Formula; Symmetry; System; Functional; Remark; Result; observed
zirconium monotelluride (ZrTe); -; two-dimensional crystal; HSE06; doubtful; "calculated max. energy gap near EF 0.239 eV; calculated HOMO-LUMO energy gap ΔEHL 0.239 eV"; -
triclinic Sn2Ge2SSe7; P1; In(Ge) (next to 6 Se), 1/4 substitution; HSE06+D3(BJ); -; "calculated max. energy gap near EF 0.500 eV; calculated HOMO-LUMO energy gap ΔEHL 0.000 eV"; -
monoclinic Cd3Zn5S2Te6; Cm; -; HSE06; -; "calculated max. energy gap near EF 1.242 eV; calculated HOMO-LUMO energy gap ΔEHL 1.242 eV"; -
monoclinic In2AlAs3; P2_1; Si(Al), 1/4 substitution; HSE06; -; "calculated max. energy gap near EF 0.725 eV; calculated HOMO-LUMO energy gap ΔEHL 0.000 eV"; -
orthorhombic GeAl2O4; Ama2; Si(Al), 1/12 substitution; HSE06; -; "calculated max. energy gap near EF 3.196 eV; calculated HOMO-LUMO energy gap ΔEHL 1.667 eV; net magnetic moment of the simulation cell (spin only) 1 μ_B; largest atomic spin magnetic moment 0.190 μ_B"; -
KInW2O8; P-3m1; neutral O vacancy (3-fold site), 36-atom cell; r²SCAN; -; "calculated max. energy gap near EF 3.459 eV; calculated HOMO-LUMO energy gap ΔEHL 3.459 eV"; -
tetragonal Ba2CuSi2O7; P-42_1m; Bi(Si), 1/8 substitution; HSE06; doubtful; calculated max. energy gap near EF 2.026 eV; -
ilmenite NiTiO3; R-3; -; HISS; not the ground state; "calculated max. energy gap near EF 4.997 eV; calculated HOMO-LUMO energy gap ΔEHL 4.997 eV; largest atomic spin magnetic moment 1.767 μ_B"; ordered moment 2.2 μB (trigonal, for Ni, 4.2 K)
orthorhombic YAlGeO5; Pbam; In(Ge), 1/4 substitution; DD-RSH-CAM; -; "calculated max. energy gap near EF 4.655 eV; calculated HOMO-LUMO energy gap ΔEHL 0.000 eV; net magnetic moment of the simulation cell (spin only) 1 μ_B; largest atomic spin magnetic moment 0.307 μ_B"; -
triclinic Cd2HgS3; P1; -; r²SCAN+D4; -; "calculated max. energy gap near EF 0.907 eV; calculated HOMO-LUMO energy gap ΔEHL 0.907 eV"; -
orthorhombic NbVO5; Pnma; Mn(Nb), 1/4 substitution; DD-PBE0; -; "calculated max. energy gap near EF 1.687 eV; calculated HOMO-LUMO energy gap ΔEHL 1.321 eV; net magnetic moment of the simulation cell (spin only) 2 μ_B; largest atomic spin magnetic moment 2.522 μ_B"; -
triclinic Tl3Cu3Ta2S8; P1; -; vdW-DF-C09; -; "calculated max. energy gap near EF 1.829 eV; calculated HOMO-LUMO energy gap ΔEHL 1.829 eV"; -
monoclinic Ga4VO8; C2/m; Sn(Ga) (4-fold site), 1/8 substitution; r²SCAN-L; -; "calculated max. energy gap near EF 1.525 eV; calculated HOMO-LUMO energy gap ΔEHL 0.000 eV"; -
tetragonal BeZnSe2; P-4m2; S(Se), 1/16 substitution; HISS; -; "calculated max. energy gap near EF 3.856 eV; calculated HOMO-LUMO energy gap ΔEHL 3.856 eV"; -
hexagonal LuCuO2; P6_3/mmc; Cu(Lu)^0, 32-site supercell; HSE06; -; "calculated max. energy gap near EF 2.388 eV; calculated HOMO-LUMO energy gap ΔEHL 0.919 eV; net magnetic moment of the simulation cell (spin only) 2 μ_B; largest atomic spin magnetic moment 0.931 μ_B"; -
monoclinic Al6P2As3Sb; Pm; Sb(P)^0 (site 1 of 2), 72-site supercell; B3PW91; -; "calculated max. energy gap near EF 1.862 eV; calculated HOMO-LUMO energy gap ΔEHL 1.862 eV"; -